At the r2SCAN level, a neutral Cl-on-Li antisite defect in ordered Rb₀.₅Li₀.₅Cl (Cmcm) (48-atom supercell) shows an average nearest-neighbor outward relaxation at the defect site of 0.213 Å and a maximum host-atom displacement of 0.416 Å. At the SCAN level, a sheet of HfSe₅ (Cmcm) (layer number N = 1) (remark: doubtful: it includes the strain energy of another functional's geometry) shows a heat of formation of -0.72 eV atom⁻¹. At the r2SCAN level, a (100)-oriented surface of Ga₃N₂P (C2) (thickness t = 10.1 Å) shows a surface energy per unit area of 0.97 J/m^2. According to SOGGA, a (010)-oriented surface of Y₆C₂NTe₃ (C2/m) (thickness t = 16.9 Å) has an E_vac − E_F of 3.25 eV. At the r2SCAN level, a (001)-oriented surface of CrThS₃ (Pnma) (thickness t = 5.8 Å) (remark: not the ground state) shows a magnetization M of 0.80 μ_B/atom. At the rMS-RPBEl level, a (110)-oriented surface of Al₅RhIr₄ (P4/mmm) (thickness t = 8.5 Å) shows an electronic density of states near the Fermi level (within about 0.2 eV) of 0.404 states/eV per atom. According to PBEsol, Se-site As (site 3 of 3) in a sheet of Pt₃TeS₂Se₃ (substituted fraction x = 1/9) (remark: doubtful) has an E_vac − E_F of 5.14 eV. At the HSE06 level, a (100)-oriented surface of beta-silver gallate (thickness t = 8.2 Å) shows a VBM depth below vacuum of 6.23 eV.